HSE06@PBE gives a monoclinic InGaO3(100) slab in C2/m (slab thickness = 12.9 Å) an ionization potential of 8.0 eV. PBEsol gives the neutral Si vacancy (next to 6 Ir and 3 Ti) in Ge1 Ir3 Si2 Ti3 in P3 (periodic cell with 27 atoms) an average nearest-neighbor outward relaxation at the defect site of -0.170 Å and a maximum change in position of a host atom of 0.267 Å. PBE+D3(BJ) gives the neutral Te vacancy in Hf3 S2 Se3 Te1 in P3m1 (periodic cell with 36 atoms) (remark: doubtful) an electronic DOS in a window of about ±0.4 eV centered on the Fermi energy of 0.254 states/eV per atom. LDA gives a neutral Ge vacancy in alpha-quartz GeO2 in P3221 (27-atom cell, Ge-rich) a defect formation enthalpy ΔHf of 12.5 eV. r2SCAN+SOC gives La substituting for Y in YAl2 in Fd-3m (1 in 8) (remark: doubtful) an electronic DOS in a window of about ±0.4 eV centered on the Fermi energy of 0.462 states/eV per atom. SevenNet-0 (machine-learned potential) gives BaCaMg2Zn2 in Amm2 a V/N of 27 Å³ per atom. rigid-ion Morse (force field) predicts that the (001) surface of pyrite-type SnO2 in Pa-3 (5.2 Å film) has a specific surface energy of 2.1 J/m^2. LDA gives a C1 Ge2 Si3(100) slab in I-4m2 (slab thickness = 3.6 Å) (remark: doubtful: it includes the strain energy of another functional's geometry) a specific surface energy of 1.0 J/m^2.